Simulation summary

With ωB97M-V//r²SCAN+rVV10, we obtain for the reaction [CH3O3S]* + Mo(CO)6 → [CH3O3S]Mo(CO)5* + CO at a full inhibitor layer of methanesulfonic acid (bound by MeSO3H + NH2* → CH3SO3* + NH3; 3.4 per nm²) on amorphous Si3N4 with 4.3 NH2 and 4.3 NH per 100 Å² of surface (supercell area of 1.16 nm²) (remark: not checked against measurements; its edge-sharing tetrahedra may be unusually reactive; one patch of a glass that a learned potential made; the slab has a lower form) an apparent activation energy relative to the separated reactants of 0.57 eV, an activation energy Ea referenced to the adsorbed state of 1.30 eV, a ΔE_rxn (separated reactants → adsorbed products) of 0.31 eV and an energy of the separated products relative to the separated reactants of 0.32 eV.
Calculations on the etch step (*Si)2(*SiH)SiH + H2O(g) + H2O(g) → (*Si)(*SiH)SiH(OH) + *SiH + H2O(g) (H2O breaking the Si-Si back bond, with a second H2O as the proton's relay) on mono-H-terminated Si(100)-(2×1) (one H bonded to each dimer atom) (cell area 1.18 nm²) with ωB97M-V//r²SCAN+rVV10 with a CCSD(T) cluster correction (remark: r2SCAN+rVV10 missed its lab check on barriers) yield an activation energy Ea, referenced to the adsorbed state of 2.02 eV, an ETS relative to the separated reactants of 1.38 eV, a reverse activation energy from the adsorbed products of 1.78 eV and an overall activation barrier including product desorption (maximum energy increase from any state to a subsequent one) of 2.02 eV.
Calculations on a surface O atom (bonded to H, Ga and In; donating an H bond to O; 2.7 Å below the surface's top heavy atom) of amorphous InGaZnO4 with 6.9 OH per nm² with r²SCAN+rVV10 (remark: one small patch, and a learned potential made the glass; the surface is metastable, as it has a lower form) yield a r(O-H) of 0.98 Å, a r(O-Ga) of 1.91 Å, a r(O-In) of 2.17 Å and a length of the hydrogen bond donated to oxygen, measured between H and the acceptor of 1.82 Å.
Calculations on the gas-phase reaction SiH2(NHtBu)2 + H2O → SiH(NHtBu)2(OH) + H2 with ωB97M(2)//PBE0-D3(BJ) yield a ΔH_rxn at 298 K of -100.6 kJ/mol.
Calculations on the reaction SiH2Cl2(g) + H* → SiH2Cl* + HCl(g) (exchange with a surface group; the two bonds swap partners) at a surface C atom at a step's edge on H-terminated 4H-SiC(0001) with bilayer steps (surface supercell of 2.62 nm²) with r²SCAN+rVV10 yield a d(Si–C) at the TS (bond formed) of 2.81 Å, a d(Cl–H) at the TS (bond formed) of 1.29 Å, a R(Si-Cl) in the transition-state geometry, bond broken of 4.27 Å, a R(C-H) in the transition-state geometry, bond broken of 4.00 Å and a lower bound on the size of the imaginary frequency along the reaction coordinate at the TS of 37 cm-1.
With HSE06 on r²SCAN geometries, we obtain for an O atom (bonded to 2 In and 1 Zn at 1.92 to 2.14 Å) in amorphous In-Ga-Zn-O (In:Ga:Zn = 5:1:6) (quenched sample no. 4, free of defects) (remark: such values missed their lab check; a learned potential made the glass) a NQCC C_Q for ¹⁷O of 4.88 MHz.
Calculations on a C atom (bonded to 2 H and 2 C; 2.9 Å above the adsorbate-free surface's top heavy atom) of intact adsorbed butanal on bare, unpassivated (100) TiN (θ = 0.86 nm⁻²) with r²SCAN+rVV10 yield a d_min(C–H) of 1.09 Å, a d_max(C–H) of 1.11 Å, a min. C-C bond distance of 1.52 Å and a maximum C–C bond length of 1.53 Å.
Calculations on the gas-phase reaction MoF4 + SiH4 → MoHF3 + SiH3F with ωB97M(2)//PBE0-D3(BJ) (remark: not checked against measurements) yield a ΔH_rxn at 298 K of -40.9 kJ/mol.
Calculations on CHCHCHCHCH* → CHCHCHCCH* + H* on the Si-terminated TaSi2(10-12) surface with optB88-vdW//rev-vdW-DF2 (remark: the same calculation in rev-vdW-DF2 missed its lab check; the surface itself rearranges) yield a forward activation barrier from the adsorbed reactant of 0.80 eV.
With RPBE + defect scattering theory, we obtain for substitutional Cl (Cl_Ta) in the off-centre configuration in Si1 Ta2 (I4/mcm) (remark: not checked against measurements; spin-orbit coupling would change it) an isotropic average of the dilute-limit defect resistivity per at.% of 66.4 μΩ cm per at.%.
With ωB97M-V//ωB97X-D3(BJ), we obtain for the gas-phase dissociation TaEt⁺ (rearranged) → Ta + C2H5⁺ (remark: not checked against measurements; an atom's spin-orbit lowering may be too small) a dissociation energy at 0 K of 3.55 eV.
With DFT (PBEsol), we obtain for a Si vacancy in Ir1 Si1 (Pnma) (remark: the same calculation in r2SCAN missed its lab check on diffusion in compounds; the perfect crystal would probably distort at 0 K; the crystal distorts easily, so it may depend on the cell) an activation energy for migration along [010] of 1.15 eV.
With r2SCAN meta-GGA, we obtain for Li and B co-doped wurtzite ZnO (16.7% and 16.7% of cation sites, respectively) (zero pressure, single Zn32Li8B8O48 SQS realization, lowest switching path found with all atoms free to move independently, 48 f.u.) (remark: not checked against measurements) a switching barrier Eb of 63.6 meV per formula unit.
With harmonic transition-state theory on RPBE//rev-vdW-DF2, we obtain for the reaction SiFI2* → SiFI* + I* on Si-terminated C49-TiSi2(021) (axes a < c < b) (remark: no saddle, as the path falls straight to the products) a log10 kf(200 °C) in s⁻¹ of 10.7, a log10 kf(300 °C) in s⁻¹ of 11.0, a log10 kf(400 °C) in s⁻¹ of 11.2 and a log10 of the backward rate constant in site⁻¹ s⁻¹ at 300 °C and unit coverages of 4.5.
Calculations on a substrate-free film of 5 cation planes cleaved parallel to (111) from a rhombohedral HfO2 crystal (R3) (indexed on a 5.1 × 5.1 × 5.1 Å cell, with 4 H2O taken up on each face per 44 Å² cell, faces named by its polarization as cut) with r²SCAN+rVV10 (remark: not checked against measurements; the film left that phase as it relaxed, and what it became depends on the search; some molecules are loosely bound and turn easily; sensitive to the arrangement of H; the k-mesh can miss a band edge) yield an ionisation energy of the positively polarised face of 7.02 eV and an IP on the negative side of the polarization of 5.54 eV.
With r2SCAN meta-GGA, we obtain for S substituting for Co at the coincidence interface of Si-terminated CoSi2(111) with bcc Ta(110) (1 solute per 1.22 nm², 5:8 surface unit cell match, twist angle 24.7°, Ta strain 0.5% and -1.5%) (remark: not checked against measurements; an idealized interface, with no sites tried inside the Ta; the solute relaxes over 1 Å off that site) a segregation energy at the most stable site, relative to a substitutional site in bulk CoSi2 (negative = favorable segregation) of -0.29 eV.